Q: What does SevenNet-l3i5 (machine-learned potential) give for the (010) Sc2TiSiO7 surface [#8] (4.3 Å film)?
A: The surface energy σ is 1.31 J/m^2.

Q: What does PET-MAD-S 1.6 (machine-learned potential) give for NbV5Sn2 [#115]?
A: The isotropic aggregate VS is 2.471 km/s and the Debye temperature from elastic wave velocities is 331.4 K.

Task: estimate the r²SCAN result for MgZnGe2O6 [R3] (remark: doubtful: it includes the strain energy of another functional's geometry).
Answer: enthalpy of formation -2.09 eV/atom

Task: estimate the MACE-MPA-0 (machine-learned potential) result for the (010) MgCd2ZnTe4 surface [#8] (4.6 Å film).
Answer: surface energy σ 0.17 J/m^2